Computed values

* monoclinic TlCuHgS2 (space group P2/c, No. 13): r²SCAN+rVV10 me* (DOS) 0.37 m_e, NC (300 K) 5.6e+18 cm⁻³, energy difference between the first and second conduction bands 0.99 eV, mh* 0.89 m_e, density-of-states mass md* for holes 1.1 m_e, effective density of states at the valence band edge at 300 K 2.7e+19 cm⁻³
* trigonal La3Al4Ge6 (space group P-3m1, No. 164): r²SCAN real permittivity ε′ at 633 nm 6.4, imaginary part of the dielectric function at 633 nm 14
* C12H11ClFeO (space group P21): r²SCAN+rVV10 electron effective mass along a 2.2 m_e, electron m* (∥ b) 2.8 m_e, effective electron mass along c* 41 m_e
* C2H7N3O3 (space group Pna21): r²SCAN+rVV10 shear modulus μ 11.8 GPa, Young's modulus E 30.7 GPa, Poisson's ratio 0.31, D_calc 1.68 g/cm3, B 21.8 GPa, A^U 1.7
* rhombohedral AgBiIn4S8 (space group R3m, No. 160): HSE06 computed Eg^dir 1.07 eV, computed Eg (with SOC) 0.65 eV, computed Eg^dir (with SOC) 1.08 eV
* monoclinic Li3MnSiO4(CO3) (space group P21/m, No. 11): r²SCAN+U average spin moment per Mn atom including induced moments 4 μB
* Y2Ru2Al (space group Immm): r²SCAN avg. Bader vol. (Y) 15.7 Å^3, avg. Bader vol. (Ru) 28.4 Å^3, avg. Bader vol. (Al) 11.9 Å^3
* tetragonal Co2RuAl3 (space group P4/mmm, No. 123): r²SCAN unscreened Drude plasma energy 4.29 eV, first (lowest) plasmon energy 21.15 eV, LSPR quality factor −ε′/ε″ (λ = 633 nm) 0.12, solar absorptance αs (opaque) 44 %, visible light transmittance of a 10 nm film 33 %, ⟨ε2^inter⟩ (800–2500 nm) 27
* orthorhombic Np(PO4)F (space group Pnma, No. 62): r²SCAN+U shortest P–O bond length 1.51 Å, shortest Np–O bond length 2.21 Å, shortest Np–F bond length 2.24 Å
* cubic Cu5FeO8 (space group F-43m, No. 216): r²SCAN+U distance to the convex hull 84 meV atom⁻¹, D_calc 5.90 g/cm3
* monoclinic BaMg3Pt2 (space group C2/m, No. 12): r²SCAN N_5d(EF) of Ba in states/(eV·Ba atom) 0.58, N_5d(EF) of Pt in states/(eV·Pt atom) 0.14
* NbV2S (space group Cmcm): r²SCAN absorption cross section per particle volume (C_abs/V) for a small sphere immersed in water, 400 to 700 nm 11 μm²/μm³, absorption cross section per particle volume (C_abs/V) for a small sphere immersed in water, 700 to 1350 nm 4.1 μm²/μm³
* antiperovskite Ti3TlN: r²SCAN average volume per atom 14.9 Å^3/atom
* Hf4NiCuSb2 (space group Pm), 121Sb Mössbauer spectrum: r²SCAN mean isomer shift δ with respect to InSb 2.45 mm/s
* BaTe3O8 (space group C2/c): r²SCAN average net Bader charge per Ba atom 1.67 e, average net Bader charge per Te atom 2.75 e, average net Bader charge per O atom -1.24 e
* triclinic CeInSiS4 (space group P-1, No. 2): r²SCAN+rVV10 largest on-site spin moment (sphere-integrated) 0.99 μB